Computed values

Task: estimate the PET-MAD-S 1.6 (machine-learned potential) result for Al₃B₅As₈ (Pm).
Answer: formation energy from the elements 0.07 eV/atom

Task: estimate the SCAN result for La₃Si₂ (P4/mbm) ((001) in-plane biaxial strain of -2.4%, no out-of-plane cell relaxation).
Answer: density of electronic states g(E) within roughly 0.2 eV on either side of the Fermi level 0.975 states/eV per atom

Q: What does DFT-PBEsol give for a sheet of Bi₂Se₂Te (biaxially strained in plane by +1.6%) (remark: without LO-TO splitting)?
A: The maximum zone-center phonon frequency (no LO-TO splitting) is 168 cm^-1.

Q: What does DFT-PBEsol give for InAl₂P₃ (P3m1)?
A: The calculated E_gap is 1.22 eV.